Simulation summary

Formula, Space group, System, measured, Method, Remark, Result
β-magnesium molybdate, -, +3% uniaxial strain along [100], -, SevenNet-l3i5 (machine-learned potential), -, "energy relative to the unstrained cell 3.621 meV/atom; uniaxial stress, positive in tension 2.783 GPa"
orthorhombic ordered Mg6AgAl0.5Ga0.5, Cmmm, -1% biaxial strain in the (001) plane, -, mBEEF, -, density of states within about 0.4 eV of the Fermi level 0.364 states/eV per atom
tetragonal VCu2AgSe4, P-42m, -, -, r²SCAN, without LO-TO splitting, highest zone-center phonon frequency 339 cm⁻¹
monoclinic GaAuOS, P2_1/c, -, -, mBJ, -, theoretical band gap 2.47 eV
hexagonal VHf2B6, P6/mmm, -, -, PET-MAD-S 1.6 (machine-learned potential), -, bulk modulus 227 GPa
rhombohedral PbZrMg2O6, R3, +2% biaxial strain in the (0001) plane, -, HSE, -, "theoretical smallest direct gap 3.938 eV; hole mass (harmonic mean over directions) 2.052 m_e; energy relative to the unstrained cell 9.042 meV/atom; mean in-plane stress, positive in tension 6.366 GPa"
rhombohedral Mg5Be2S4Se3, R3m, -, -, PET-MAD-S 1.6+D3(BJ) (machine-learned potential), -, formation energy -1.40 eV per atom
tetragonal SnZrPb2O6, P4mm, on the lattice of Pb2ZrTiO6, -, GGA-PBEsol, -, lowest optical phonon at the zone centre (negative if imaginary) -50.39 cm⁻¹; mean electronic relative permittivity 6.128; long-wavelength refractive index (mean over directions) 2.475; birefringence (extraordinary less ordinary index) -0.089
MoNi9Sb2, P4/mmm, -, -, GGA-PBEsol, -, volume 12.2 Å³ per atom
tetragonal AlMn2W, P4/mmm, -, -, LDA, doubtful, net magnetic moment 0.00 μB per atom
tetragonal AgTlSe, P4/nmm, -, "AgTlSe (TiNiSi type, Pnma): density 8.93 g/cm³ (X-ray diffraction)", r²SCAN+rVV10, -, density 8.629 g/cm³; mean distance to the nearest neighbour 2.924 Å; lattice constant a 4.307 Å; lattice constant c 8.118 Å; mean distance from the Ag site to its 4 nearest neighbours 2.769 Å
rhombohedral Fe6Si3N2, R-3m, at 6 GPa, -, r²SCAN, doubtful, volume 11.7 Å³ per atom
tetragonal ZnLaCa, I4mm, -, -, SevenNet-l3i5 (machine-learned potential), -, shear modulus (Hill average) 10.06 GPa; Young's modulus (Hill average) 26.24 GPa; elastic constant C11 43.22 GPa; elastic constant C12 20.58 GPa; elastic constant C13 18.16 GPa; elastic constant C33 20.31 GPa
trigonal Hf4Si2CP, P-3m1, -, -, optB88-vdW, -, density of states within about 0.2 eV of the Fermi level 0.558 states/eV per atom
zinc-blende BeSe, F-43m, -2% biaxial strain in the (111) plane, "unstrained BeSe (adamantine, F-43m): band gap 4.3 eV (300 K)", HSE, -, theoretical band gap 3.32 eV
monoclinic SnMg3Si2O8, C2/m, +2% biaxial strain in the (100) plane, -, GGA-PBEsol, -, "hole mass (harmonic mean over directions) 2.387 m_e; energy relative to the unstrained cell 5.428 meV/atom; mean in-plane stress, positive in tension 3.717 GPa"